First-principles data

manganese sulfide (MnS) [P42/mnm] was studied in DFT-PBEsol (remark: not the ground state), where its magnetization M equals 2.43 μB per atom.

Within v2-sregTM, Ni6ZnCd [P-6m2] is found to have a magnetization M of 0.33 μB per atom.